compound  symmetry  system  functional  remark  result
PH* + * → H* + P* on Ni/Si-terminated NiSi(111), with * a surface site  -  -  harmonic transition-state theory on optB88-vdW//rev-vdW-DF2  the same calculation in rev-vdW-DF2 missed its lab check on barriers  log₁₀ of the forward rate constant kf (s⁻¹) at 200 °C 12.0; log₁₀ of the forward rate constant kf (s⁻¹) at 300 °C 12.2; log₁₀ of the forward rate constant kf (s⁻¹) at 400 °C 12.4; log10 kb (s⁻¹ per site, unit coverages) at 300 °C 4.1
aqueous [Hf(C6H4O2)(OH)4]²⁻  -  octahedral, singlet, ligand bound by 2 phenolic O; ligand, in any protonation state: catecholate  B3LYP-D4/C-PCM with no outer waters  -  harmonic wavenumber of the highest-frequency mode 3835 cm⁻¹
Pca2₁ HfO2 with 9.38% Be on cation sites, compensated by vacancies on 4.69% of O sites  -  zero pressure, one Hf29Be3O61 SQS  r²SCAN+rVV10  not checked against measurements; the polar phase is strongly distorted; a more distorted form of the stress-free polar phase is lower  Hill-averaged bulk modulus 200 GPa; modulus of rigidity (Hill average) 88 GPa
bixbyite indium(III) oxide  -  In vacancy defect complexed with substitutional Sn on the In site, charge -2, on the In site with 6 O at 2.18 Å and the In site with 6 O at 2.13 to 2.23 Å, atom: O with 1 Sn at 2.01 Å and 2 In at 2.08 to 2.19 Å, 2.0 Å from the defect  HSE06 ΔSCF on r²SCAN geometries  such values missed their lab check  ΔEB(O 1s) relative to the perfect crystal -0.98 eV
molybdenum disilicide  I4/mmm  Ta substituting for Mo at the (110) stacking fault, R = 1/4[1-11]  RPBE on r²SCAN geometries  not checked against measurements  segregation energy at the site closest to the fault plane (negative = bound) 0.021 eV; segregation energy at the lowest-energy site near the fault (negative = bound) -0.065 eV
amorphous Ga-Zn-O with Ga:Zn = 2:1  -  Ga atom (neighbours O at 1.83, 1.91, 1.92, 1.99 and 2.16 Å; nearest metal Ga at 2.84 Å; 4.91 Å from the defect) at an O vacancy (charge +1; the missing O was bonded to 2 Ga and 1 Zn; nearest metals Ga at 1.4 Å, Ga at 1.8 Å, Zn at 2.6 Å, Ga at 3.5 Å and Zn at 3.6 Å)  r2SCAN  a learned potential made the glass; this form is never the stable one in HSE06  spin-up minus spin-down s-electron count in the atomic PAW sphere 0.001 electrons; l = 1 projected spin population in the atom's PAW augmentation sphere 0.001 electrons; d-orbital spin population in the atom's PAW sphere 0.001 electrons
Si→Ru substitution (Si in place of Ru) at the Σ3 (111)[1-10] symmetric tilt GB in CsCl-structure RuAl  -  substitutional at a Ru site 1.2 Å from the GB plane, one solute per 0.62 nm²  r2SCAN  not checked against measurements  solute binding energy relative to a substitutional site in bulk RuAl, negative if bound -1.38 eV
gaseous VMe4  -  name: tetramethylvanadium  binary-encounter-Bethe (BEB) theory on Hartree-Fock orbitals with an ωB97M-V threshold  not checked against measurements; Hartree-Fock's electronic state may differ from DFT's  total EI cross section (50 eV) 15.0 Å²; total EI cross section (70 eV) 15.8 Å²; total EI cross section (100 eV) 15.4 Å²; total EI cross section (200 eV) 12.3 Å²; total EI cross section (500 eV) 7.24 Å²; total EI cross section (1000 eV) 4.40 Å²
BiPd  P6_3/mmc  r²SCAN geometry  r²SCAN + SOC + Boltzmann transport with a constant mean free path  not checked against measurements  three-axis average of the transverse orbital MR at a field-mean free path product of 100 T nm 0.85 %; three-axis average of the transverse orbital MR at a field-mean free path product of 1000 T nm 30 %; orbital Δρ/ρ (B ∥ I, three-axis average, Bℓ = 100 T nm) 0.33 %; orbital Δρ/ρ (B ∥ I, three-axis average, Bℓ = 1000 T nm) 11 %
bare (110) surface of rutile TiO2  -  reaction Ti(OCH3)4* + 4 H* (on O) → Ti vacancy holding 4 H + Ti(OCH3)4(g) at a top Ti atom (originally bonded to 5 O), 1.15 nm² surface cell  RPBE//r²SCAN+rVV10  not checked against measurements; a state may be metastable; sensitive to the slab's thickness  etch product desorption energy 0.09 eV
CpRh(CO)2/purge/CH3CH2I/purge/H2/purge sequence for thermal ALD of Rh on Rh(111)  -  doses: 10 Pa for 2 s then 100 Pa for 10 s then 100 Pa for 10 s, with 5 s purges  a mean-field microkinetic model on r²SCAN+rVV10//rev-vdW-DF2 (worse than guessing on published processes)  this model missed its lab check; the model has no sink for the precursor's carbon, so any that stays limits growth; the slab's lower magnetic state isn't used; no growth of Rh; that may be false, as this functional puts deposition too far uphill  net GPC (Rh, 200 °C) 0.11 atoms/nm²
bare Mo(110) surface  -  Cl atom (bonded to 3 Mo of the surface; one of 3 alike) of reacted PCl3 (split into P (on Mo) and 3 × Cl (on Mo)), surface coverage 0.89 nm⁻²  PBEsol ΔSCF on r²SCAN+rVV10 geometries  its lab check passed, but had no case like this; other products may be lower  BE(Cl 2p3/2) relative to the Fermi edge with single-line experimental calibration 199.41 eV
the aqueous cleavage of the In-O bond of In(OH)2(H2O)-OIn(OH)2(H2O) (a cluster model of In2O3) by acid hydrolysis with H3O⁺  -  3 further explicit waters, etchant at 1 mol/L, hydrolysis  ωB97M-V/SMD//B3LYP-D4  this method missed its lab check; the metal has fewer neighbors than in many solids, so may react far more easily than its film; the metal may hold too few waters; ωB97M-V's barriers on metals are below measured ones; forms with a further bridge, which can be much lower, were left out  ΔG‡ at 25 °C (maximum rise in G from the reactants or any prior minimum) 51.9 kJ mol⁻¹; log10(k_Eyring/s⁻¹) per bond at 25 °C with 1 mol/L etchant 3.7
pristine W(110)  -  reaction Ru(tmm)(CO)3 → C7H5O3Ru* + H* (by C-H scission; Ru(tmm)(CO)3 = tricarbonyl(trimethylenemethane)ruthenium) at a full inhibitor layer of acetic acid (bound by AcOH → C2H3O2* + ½ H2; 7.4 per nm²), less one molecule per cell,, 1.48 nm² supercell  optB88-vdW//r²SCAN+rVV10  not checked against measurements; a lower path may exist  ΔETS (vs. separated reactants) 2.85 eV; energy barrier with respect to the adsorbed state 3.27 eV; shift of the transition-state energy by the inhibitor, inhibited less uninhibited surface, each at its best site 7.44 eV
the gas-phase dissociative electron attachment e⁻ + LaI2(OH) → LaI2 + OH⁻  -  -  B2GP-PLYP-D3(BJ)//ωB97X-D3(BJ)  not checked against measurements  thermochemical reaction threshold ΔE(0 K) 3.61 eV
baddeleyite-type hafnia  -  N interstitial complexed with a H interstitial, spin state with total moment 1 μB for defect charge +1 and 0 μB for defect charge 0, metastable form of the defect at charge +1  r²SCAN + one-dimensional multiphonon theory with HSE06 coupling  one charge is never the lowest (negative U); the host also self-traps holes; from an extrapolated curve; such values missed their lab check badly, and real capture can be far faster  hole trapping cross-section at 300 K, direct multiphonon mechanism, trap charge 0 before capture 6.1e-16 cm²
tetragonal (P42/nmc) HfO2 doped with 6.25 at.% Ti (cation basis)  -  epitaxially strained to the (111) plane of the polar phase at -1% biaxial strain, in its own lowest-energy orientation, single Hf30Ti2O64 SQS  LDA  not checked against measurements; the tetragonal cell is distorted, and is tetragonal only on average  shortest pseudocubic lattice parameter 5.011 Å; intermediate pseudocubic lattice parameter 5.012 Å; max(apc, bpc, cpc) 5.126 Å
β-Si3N4(0001) functionalized with NH2 at 6.0/nm² and NH at 6.0/nm²  -  band of the N-H stretch of weakly hydrogen-bonded NH bonded to two Si (one mode per cell) at the reacting site after the step N-H* + SiH3(NiPr2) → N-SiH3* + HNiPr2, cell area 1.5 nm²  PBEsol  not checked against measurements; the product may have lower forms  IR intensity per cell with the field normal to the surface 25 km/mol
NbF5(OH)⁻ (aq)  -  singlet with an octahedral ligand arrangement  ωB97M-V/SMD//B3LYP-D4 with no outer waters  -  WBI_min(Nb–F) 0.61; maximum Nb–F Wiberg bond index 0.67; WBI of the Nb–O(hydroxide) bond 1.06
a shorted capacitor of polar (Pca21) Hf0.5Zr0.5O2 (001) between Mo(110) electrodes  -  8 cation planes thick, ordered alloy, bcc Mo strained to fit the film, abrupt single-domain model, polarization counted from cubic fluorite, with Ti in place of all the outermost cations at its top interface, polarized toward the top interface  r²SCAN+rVV10  the same calculation in HSE06 missed its lab check  φBn at the interface where P points from the electrode into the film 1.77 eV; EC − EF at the interface that the polarisation points towards 1.99 eV; hole Schottky barrier height with polarization pointing away from the interface 2.85 eV; p-type SBH (polarization into the interface) 2.63 eV
amorphous InGaZnO4 quenched at 3 K/ps  -  O atom (bonded to 1 In, 1 Ga and 1 Zn; to 2 In, 1 Ga and 1 Zn without the defect; 3.58 Å from the defect) at an O vacancy (charge +2; the missing O was bonded to 1 In, 1 Ga and 1 Zn; nearest metals Zn at 2.3 Å, Zn at 2.8 Å, Ga at 3.0 Å, Ga at 3.0 Å and In at 3.2 Å)  LAK on r²SCAN geometries  such values missed their lab check; a learned potential made the glass  NQCC C_Q for ¹⁷O 3.43 MHz
reaction RuO(hfac)* → Ru(hfac)* + O* on Ru(0001)  -  hfac: hexafluoroacetylacetonate  rev-vdW-DF2  this method missed its lab check  intrinsic activation energy of the surface step, from the adsorbed reactant 0.46 eV
amorphous SiO2 with 1.4 free OH groups per square nanometre  -  reaction Si* + 2 B(CH3)3(g) → [2 B in Si's place, with 2 CH3 adsorbed]* + Si(CH3)4(g) at a top Si atom (originally bonded to 4 O), 1.45 nm² surface cell  rev-vdW-DF2//r²SCAN+rVV10  not checked against measurements; a state may be metastable; one patch of a glass that a learned potential made; the site is in a strained three-membered ring; the surface is metastable, as it has a lower form  ΔE of the conversion reaction -2.36 eV
isolated neutral B–Co diatomic system  -  most stable electronic state found, E = 0 for the dissociated atoms  scalar-relativistic PBE0  not checked against measurements  interaction potential at an internuclear distance of 0.35 Å 769.7 eV; interaction potential at an internuclear distance of 0.4 Å 548.9 eV; interaction potential at an internuclear distance of 0.45 Å 400.9 eV; interaction potential at an internuclear distance of 0.5 Å 294.7 eV; interaction potential at an internuclear distance of 0.6 Å 158.9 eV; interaction potential at an internuclear distance of 0.7 Å 85.65 eV
amorphous Ga-Zn-O with Ga:Zn = 1:5  -  O atom (bonded to 4 Zn; 2.86 Å from the defect) at an O vacancy holding one H (charge +1; as H on metal; the missing O was bonded to 4 Zn; nearest metals Zn at 1.7 Å, Zn at 2.1 Å, Zn at 2.7 Å, Zn at 2.7 Å and Ga at 3.2 Å)  LAK on r²SCAN geometries  such values missed their lab check; a learned potential made the glass  NQCC C_Q for ¹⁷O -2.35 MHz
Ti-segregated Ru(0001)/α-quartz SiO2(0001) coincidence interface, O-terminated  -  most stable interstitial site, one solute atom per 0.82 nm², matched at 13:4 surface cells, rotated by 13.9°, SiO2 strained by -0.9% and -0.9%  r2SCAN  not checked against measurements; an idealized interface, with no sites tried inside the SiO2; an atom of the other material was displaced  energy change on moving the solute from a substitutional site in bulk Ru to the segregation site -3.35 eV
the reaction SiH2N(CH3)2* → N(CH3)2* + SiH2* on Ni-terminated δ-Ni2Si(100) (axes b < a < c)  -  -  harmonic transition-state theory on optB88-vdW//rev-vdW-DF2  the same calculation in rev-vdW-DF2 missed its lab check on barriers  log₁₀ of the forward rate constant kf (s⁻¹) at 200 °C -0.2; log₁₀ of the forward rate constant kf (s⁻¹) at 300 °C 2.0; log₁₀ of the forward rate constant kf (s⁻¹) at 400 °C 3.6; log10 kb (s⁻¹ per site, unit coverages) at 300 °C 7.0
adlayer of NH2 on the Al-terminated (110) surface of Al3Ti  -  surface cell area 1.4 nm²  rev-vdW-DF2  not checked against measurements; the surface itself rearranges  E_form per adsorbate (mean, 8.6 nm⁻², reference states NH3(g), H2(g)) -0.79 eV; E_form per adsorbate (mean, 10.0 nm⁻², reference states NH3(g), H2(g)) -0.76 eV; E_form per adsorbate (mean, 11.4 nm⁻², reference states NH3(g), H2(g)) -0.73 eV
substitutional defect Ga_S in an unsupported GaS sheet one monolayer thick  -  -  HSE06  -  q at EF = E_VBM + Eg/2 0.00 e; maximum stable charge state 1 e; most negative thermodynamically stable charge -1 e
amorphous In-Ga-O with In:Ga = 1:2  -  In atom (bonded to 5 O at 2.05 to 2.27 Å), sample 2, generated by quenching, no defect introduced  LAK on r²SCAN geometries  such values missed their lab check, which had only other elements; a learned potential made the glass  nuclear quadrupole interaction constant C_Q(¹¹⁵In) -303 MHz
AsH3 on fluorinated α-Al2O3(0001) with 15.3 bridging F/nm²  -  intact molecule, surface coverage 0.73 nm^-2  r²SCAN+rVV10  -  deformation energy of the surface 0.00 eV; energy cost of distorting the adsorbate from its free geometry to its adsorbed geometry 0.00 eV; adsorbate-surface interaction energy E_int at the adsorbed geometry -0.16 eV; non-local dispersion part of the adsorption energy -0.12 eV; change in vibrational zero-point energy (ZPE) due to adsorption 0.02 eV; highest harmonic ν̃ of the adsorbate 2209 cm⁻¹
wz-AlN:Ca,Hf with 8.33% Ca and 8.33% Hf as percentages of all cation sites  -  zero external stress, random alloy modelled by one Al40Ca4Hf4N48 SQS, no domain walls  r²SCAN+rVV10  -  clamped-ion piezoelectric constant e33 -0.46 C/m2; e33^int 2.19 C/m2; C33 at fixed internal atomic coordinates 420 GPa